First-principles data

* cubic Laves phase HfV2, +2% biaxial (001) strain at constant perpendicular cell length: PBEsol avg. NN distance rNN 2.719 angstrom, min. V–1NN distance 2.577 angstrom, longest V–X distance (X = first-shell neighbor) 2.603 angstrom
* HfSnSe2Te2, sheet, +1% biaxial strain in its plane: PBEsol avg. NN distance rNN 2.733 angstrom, thickness between the outermost atoms 3.366 angstrom, min. Te–1NN distance 2.909 angstrom, longest Te–X distance (X = first-shell neighbor) 2.958 angstrom